First-principles data

Crystal	Space group	System	Method	Remark	Result	experiment
C5H6N2O5	P-1, No. 2	-	rVV10	doubtful	electron band mass 6.21 m_0	-
Cd2SeTe	Pmmn	-	r2SCAN	-	E_form -0.50 eV atom⁻¹	-
ordered Ta1.5Nb0.5O5	Cm, No. 8	at a pressure of 8 GPa	r2SCAN	doubtful: the cell's symmetry or starting geometry may have kept it from a lower structure	reciprocal of the direction-averaged inverse hole effective mass 2.579 m_0	-
Ti5Sb	Cmmm	-	r2SCAN	-	volume per atom 17.7 Å^3/atom	-
μ-Nb7Co6	-	at a pressure of 12 GPa	r2SCAN	-	volume per atom 13.4 Å^3/atom	-
Cl	Pbca	at 6 GPa	HSE06+D3	-	calculated minimum direct energy gap 3.485 eV; reciprocal of the direction-averaged inverse hole effective mass 1.786 m_0	-
La2Rh4PdBi3	P-4m2	-	MACE-MPA-0 (machine-learned potential)	-	bulk modulus B_0 89 GPa	-
HfRh6Sn	P4/mmm	-	M06-SX	-	calculated bandgap energy 0.00 eV	-
BeCu2GeS4	I-4, No. 82	-	GW (G0W0@r²SCAN)	-	calculated minimum direct energy gap 2.128 eV; median optical excitation energy 6.328 eV	-
Pd3CuO	Pm-3m, No. 221	-	r2SCAN	-	calculated bandgap energy 0.00 eV	-
Ag5Se2Cl	C2/m	+2.4% biaxial strain in the (001) plane, other dimensions held	PBEsol	doubtful: it relaxed to a cell whose proportions differ from the given one's by over 8%	electron band mass 0.21 m_0	-
Ni2In-type CaH2	P6_3/mmc, No. 194	starting from the P63/mmc structure	PBEsol+D3	-	calculated bandgap energy 0.50 eV	-
CoNiCu	P3m1, No. 156	-	rSCAN	-	calculated bandgap energy 0.00 eV	-
Co2NiIn	P4/mmm, No. 123	-	MACE-MPA-0 (machine-learned potential)	doubtful: it relaxed to a cell whose proportions differ from the given one's by over 8%	lowest ω_opt(Γ) (< 0 if imaginary) 22.84 1/cm	-
ScP	P-6m2, No. 187	-	r2SCAN	-	calculated density 3.211 g/cm^3; average nearest-neighbor distance ⟨d_NN⟩ 2.705 Å; a-axis length 3.683 Å; lattice parameter c 3.343 Å; closest interatomic contact involving scandium 2.705 Å	ScP (NaCl type, Fm-3m): density = 3.365 g/cm³ (powder, x-ray density)
HgInGa4S8	P-42m, No. 111	-	HSE06	-	calculated bandgap energy 0.00 eV	-
BiTlSeTe	P-6m2, No. 187	-	PBEsol	doubtful	electron band mass 0.15 m_0	-
NpNi2	R-3m	+1.5% uniaxial strain along [0001]	PBEsol	doubtful: the result may have an error that comes from the set-up or the analysis	largest local magnetic moment (spin contribution) 2.988 Bohr magnetons	-
TaCu5	P-62m, No. 189	-	SevenNet-l3i5 (machine-learned potential)	doubtful: it relaxed to a cell whose proportions differ from the given one's by over 8%	volume per atom 12.8 Å^3/atom	-
ordered Mo0.25W0.75	Cmcm, No. 63	keeping the MoCr3 lattice	r2SCAN	-	near-Fermi-level density of states (DOS, window half-width ≈ 0.2 eV) 0.451 states/eV per atom	-
MgCo2In	P4/mmm, No. 123	-	MACE-MPA-0 (machine-learned potential)	-	single-crystal elastic constant C44 85.49 GPa; Poisson's ratio (Hill) 0.292; aggregate compressional wave velocity V_P 4.841 km/s; aggregate shear-wave velocity V_S 2.623 km/s; θ_D from elastic constants 356.0 K	-
CrMnPt4Al2	P4/mmm, No. 123	-	r2SCAN	not the ground state	near-Fermi-level density of states (DOS, window half-width ≈ 0.2 eV) 0.412 states/eV per atom; spin polarization near E_F 44.53 %; modulus of rigidity (Hill average) 81.03 GPa; polycrystalline Young's modulus (Hill) 213.4 GPa; single-crystal elastic constant C11 261.1 GPa; single-crystal elastic constant C12 155.6 GPa	-
KTlC2O6	R-3, No. 148	-	mBJ	-	median optical excitation energy 11.76 eV	-
C8H8OS2	P-1	-	G0W0+BSE	-	lowest direct exciton binding energy 1.093 eV; E_opt (first bright exciton) 2.919 eV; refractive index at 589 nm including excitonic effects 1.960	-
MgCoPt2B	P4/mmm	-	PET-OMat-S (machine-learned potential)	without LO-TO splitting	highest phonon wavenumber at q = 0 (without LO–TO splitting) 604 1/cm	-
Ba2Zn3	R-3m, No. 166	-	MACE-MPA-0 (machine-learned potential)	-	E_form -0.13 eV atom⁻¹	-
InSbS2	C2/m, No. 12	-	r2SCAN	-	electron band mass 0.18 m_0	-
CoCu11	C2/m, No. 12	-	PBEsol	without LO-TO splitting	highest phonon wavenumber at q = 0 (without LO–TO splitting) 271 1/cm	-
Au4In	I4/m	-	PBEsol	-	volume per atom 17.7 Å^3/atom	-
TaWIr3Co3	Amm2	-	optB88-vdW	-	magnetization M 0.07 μB/atom	-
ordered Sr0.5Ca0.5AuGa	P-3m1, No. 164	uniaxial strain ε = -1% along [0001]	HSE06	-	calculated bandgap energy 0.00 eV	-
C18H15BrF3NO	P1, No. 1	-	HSE06+D3(BJ)	doubtful	reciprocal of the direction-averaged inverse hole effective mass 3.975 m_0	-